We ran DFT (PBEsol) on Cd2Zn3S4Se (R3m) (at 1.5 GPa) and found that its electron band mass is 0.13 m_0.
We ran DFT (PBE) on Cd4Pb2S3Se3 (P3m1) and found that its electron band mass is 0.30 m_0.
We ran DFT (PBE) on LaScAl2O6 (R32) and found that its electron band mass is 2.13 m_0.
When ordered Ti0.5Zr0.5O2 (Cmmm) (on the lattice of HfZrO4) is calculated with DFT-LDA (remark: doubtful), the electron band mass is 1.03 m_0.
When ordered Mg0.5Zn0.5Sc2O4 (F-43m) (-1.2% uniaxial strain along [001]) is calculated with r2SCAN meta-GGA, the electron band mass is 0.62 m_0.
We ran DFT-LDA on Ta3VO10 (Pm) (remark: doubtful) and found that its electron band mass is 1.67 m_0.
We ran DFT (PBEsol) on a sheet of PbMnCl2I2 (+2.4% biaxial strain in its plane) (remark: doubtful) and found that its electron band mass is 2.64 m_0.
When AgGaSiO4 (I212121) (at 3 GPa) is calculated with DFT-LDA, the electron band mass is 0.37 m_0.
When rutile HfO2 (+1% uniaxial strain along [110]) is calculated with GLLB-SC, the electron band mass is 0.84 m_0.
When ordered Si0.75Ge0.25O2 (C2) is calculated with SCAN, the electron band mass is 0.57 m_0.
When ordered GeS0.25Se0.25Te0.5 (Pm) (+2.25% shear strain between [100] and [010]) is calculated with DFT (PBE) (remark: doubtful: the gap is so narrow that the bands may be inverted), the electron band mass is 0.31 m_0.
When GeBi2Sb2Te7 (P3m1) (-1% biaxial strain in the (0001) plane) is calculated with rev-vdW-DF2 (remark: doubtful: the gap is so narrow that the bands may be inverted), the electron band mass is 0.11 m_0.
When ordered Hf0.5Zr0.5GeO4 (I-4) (+1.5% biaxial strain in the (001) plane) is calculated with mBJ, the electron band mass is 1.76 m_0.
We ran DFT (PBEsol) on ordered Mg0.4Zn0.6O (Imm2) and found that its electron band mass is 0.24 m_0.
We ran r2SCAN meta-GGA on InGaS3 (P63/mmc) and found that its electron band mass is 0.07 m_0.
When Bi2Te3 (R-3m) (-0.75% biaxial strain in the (0001) plane) is calculated with WC (remark: doubtful: the gap is so narrow that the bands may be inverted), the electron band mass is 0.08 m_0. Measurements on unstrained Bi2Te3 (tetradymite, R-3m) find an electron mass of 0.58 m_e (density-of-states).
When InGaAl2Se6 (Cm) (+1.2% biaxial strain in the (001) plane) is calculated with DFT (PBE), the electron band mass is 0.24 m_0.
We ran DFT (PBE) on SnSi5Ge6 (C2) (+2% biaxial strain in the (010) plane) (remark: doubtful: the gap is so narrow that the bands may be inverted) and found that its electron band mass is 0.14 m_0.
When ordered Mg0.25Cd0.5Zn0.25S (P3m1) (+1% uniaxial strain along [1-100]) is calculated with mBJ, the electron band mass is 0.30 m_0.
When ordered RbTa0.5Nb0.5O3 (P4/mmm) is calculated with DFT (PBE) (remark: doubtful), the electron band mass is 0.40 m_0.
When ordered In0.5Ga0.5S0.25Se0.75 (P3m1) (+1% biaxial strain in the (0001) plane) is calculated with r²SCAN+D3(BJ), the electron band mass is 0.15 m_0.
We ran DFT (PBE) on ordered Ge0.5Si0.5SSe (P1) (P1 order with 58% unlike pairs) and found that its electron band mass is 0.53 m_0.
When LaBiAl2O6 (I-42m) (-1% uniaxial strain along [001]) is calculated with DFT (PBEsol), the electron band mass is 0.29 m_0.
We ran DFT-LDA on ordered Ge0.5Si2.5N4 (Pm) (-0.75% biaxial strain in the (100) plane) (remark: doubtful) and found that its electron band mass is 0.84 m_0.